Calculated properties

Task: estimate the r2SCAN result for Li₂CdSnS₄ in I4̄2m, no. 121 (remark: without LO-TO splitting).
Answer: highest zone-center phonon frequency 372 cm-1

Task: estimate the an independent-particle absorption spectrum (r²SCAN, shifted to HSE06's gap) result for RbVNF₃ in P4mm, no. 99 (remark: by direct transitions alone, 2.15 eV above the indirect gap).
Answer: photon energy at which absorption reaches 1 per μm 5.13 eV

Q: What does r²SCAN+rVV10 give for PtRhSI5 in P-1?
A: The volume is 30.3 Å³/atom.

Task: estimate the r2SCAN result for Cs2SnO3 in Cmcm.
Answer: electronic permittivity 3.34, lowest optical vibration at Γ 50 cm⁻¹ and highest vibration at Γ, with the longitudinal shift 673 cm⁻¹

Q: What does r2SCAN give for GaAl7 in P4/mmm?
A: The density is 3.36 g/cm³, the cohesive energy is 3.48 eV/atom and the states at Fermi level is 0.342 per eV per atom.

Task: estimate the r²SCAN+rVV10 result for RbNbOBr₄ in C2, no. 5.
Answer: formation energy -1.72 eV/atom

Q: What does PBEsol, fully quasi-harmonic give for LaCr₂B₆ in Immm, no. 71?
A: The mean linear thermal expansion at 300 K in the full quasi-harmonic approximation by PBEsol is 5.9 10⁻⁶/K.

Q: What does PBEsol give for La2Zn in I4/mmm?
A: The net magnetic moment is 0.00 μB/atom.